oxidation of the Si–Ge bond in the SiGe cluster model SiH2(GeH3)-GeH3 by HOCl in aqueous solution, concerted oxidation with 3 additional explicit waters, etchant concentration 1 mol L⁻¹ by ωB97M-V/SMD//B3LYP-D4 (remark: this method missed its lab check) => Gibbs energy of the reactant complex relative to the separated reactants (25 °C) 25.9 kJ/mol, Gibbs energy of the transition state relative to the separated reactants (Si-O forms, Ge-O forms, Si-Ge breaks, O-Cl breaks and H transfer, 25 °C) 105.9 kJ/mol, Gibbs energy of the product complex relative to the separated reactants (25 °C) -347.0 kJ/mol
the aqueous cleavage of the Si-Ge bond of SiH3-GeH3 (a cluster model of SiGe) by HF with H3O⁺, 3 further explicit waters, etchant at 1 mol/L, its parts already together, direct path with no adduct by ωB97M-V/SMD//B3LYP-D4 (remark: this method missed its lab check) => Gibbs energy of the reactant complex relative to the separated reactants (25 °C) 29.6 kJ/mol, Gibbs energy of the transition state relative to the separated reactants (Si-F forms, Si-Ge breaks and 3 H transfers, 25 °C) 118.6 kJ/mol, Gibbs energy of the product complex relative to the separated reactants (25 °C) -57.6 kJ/mol